Relaxed structures from a DFT study of the reaction Si2Cl6* → 2 SiCl3* on Si-terminated IrSi(011) (axes b < a < c) precovered with 3.8 PF3 per nm²

They can include metastable forms and reference structures, such as a clean host or a free molecule. Learned potentials proposed many of the starting structures, and made any amorphous part.

A slab (F18Ir48P6Si48), relaxed in rev-vdW-DF2 with the first 48 atoms held:
120
Lattice="13.176 0 0 -5.5698 11.9409 0 0 0 27.5" pbc="T T F"
Si 6.923 2.416 6
Si -0.296 2.818 6
Si 2.237 5.401 6
Si 8.194 5.803 6
Si -2.449 8.386 6
Si 3.507 8.788 6
Si 6.04 11.371 6
Si -1.179 11.774 6
Ir 0.398 0.6 6.788
Ir 4.62 2.107 6.788
Ir 8.888 3.585 6.788
Ir -0.066 5.092 6.788
Ir 4.201 6.571 6.788
Ir 8.423 8.078 6.788
Ir -0.485 9.556 6.788
Ir 3.737 11.063 6.788
Ir 6.696 0.194 7.05
Ir 10.963 1.672 7.05
Ir 2.009 3.179 7.05
Ir 6.277 4.657 7.05
Ir -2.677 6.164 7.05
Ir 1.59 7.643 7.05
Ir 5.812 9.15 7.05
Ir -3.096 10.628 7.05
Si 2.703 0.961 7.837
Si 8.66 1.364 7.837
Si 11.193 3.947 7.837
Si 3.973 4.349 7.837
Si 6.506 6.932 7.837
Si -0.713 7.334 7.837
Si 1.82 9.917 7.837
Si 7.777 10.319 7.837
Si 12.434 0.724 8.916
Si 5.215 1.126 8.916
Si 7.747 3.709 8.916
Si 0.528 4.111 8.916
Si 3.061 6.694 8.916
Si 9.018 7.096 8.916
Si -1.625 9.68 8.916
Si 4.331 10.082 8.916
Ir 10.131 0.415 9.704
Ir 1.222 1.894 9.704
Ir 5.444 3.401 9.704
Ir 9.712 4.879 9.704
Ir 0.758 6.386 9.704
Ir 5.025 7.864 9.704
Ir -3.929 9.371 9.704
Ir 0.339 10.849 9.704
Ir 3.302 0.001 9.892
Ir 7.539 1.51 9.914
Ir -1.382 2.986 9.907
Ir 2.85 4.497 9.913
Ir 7.112 5.967 9.909
Ir -1.841 7.464 9.908
Ir 2.421 8.956 9.912
Ir 6.649 10.45 9.898
Si 3.526 2.275 10.71
Si 4.833 5.642 10.725
Si 9.474 2.681 10.789
Si -1.153 5.235 10.78
Si 7.348 8.216 10.779
Si 0.092 8.634 10.76
Si 2.679 11.201 10.769
Si -4.612 11.645 10.766
Si 3.878 8.149 11.843
Si -0.788 11.075 11.831
Si 5.306 11.433 11.85
Si 0.072 2.15 11.869
Si 6.201 2.508 11.856
Si 8.582 5.13 11.884
Si 1.416 5.465 11.866
Si -3.203 8.412 11.855
Ir 6.904 0.268 12.509
Ir 10.959 1.881 12.537
Ir 1.564 7.847 12.524
Ir 5.995 9.241 12.527
Ir -3.11 10.812 12.466
Ir 2.161 3.258 12.553
Ir 6.315 4.845 12.595
Ir -2.495 6.235 12.559
Ir 4.226 1.317 12.756
Ir 3.662 5.858 12.762
Ir 8.332 2.842 13.242
Ir -0.466 4.32 13.204
Ir 8.01 7.282 13.188
Ir -1.031 8.882 13.2
Ir 3.325 10.23 13.226
Ir 7.463 11.848 13.179
Si 8.225 9.614 13.336
Si 9.145 0.62 13.371
Si 1.929 1.051 13.354
Si 4.414 3.62 13.355
Si -0.28 6.659 13.428
Si 5.619 7.034 13.355
Si 0.987 10.048 13.352
Si 10.36 4.044 13.455
P -1.675 9.413 15.236
P 7.615 2.595 15.325
P 0.221 3.98 15.266
P 8.252 6.817 15.33
P 3.432 9.483 15.311
P 6.945 11.836 15.328
F -1.302 10.861 15.74
F 1.38 4.919 15.781
F 4.507 8.446 15.829
F -3.16 9.392 15.793
F 7.425 1.138 15.919
F 0.793 2.626 15.852
F 6.245 3.174 15.855
F 2.172 8.744 15.927
F 11.594 0.999 15.986
F 7.475 5.616 15.999
F 9.666 6.529 15.975
F 6.252 10.577 15.983
F 7.775 7.926 16.346
F -5.027 11.922 16.346
F -0.808 4.273 16.43
F -1.02 8.609 16.427
F 3.586 10.562 16.447
F 8.556 3.142 16.464
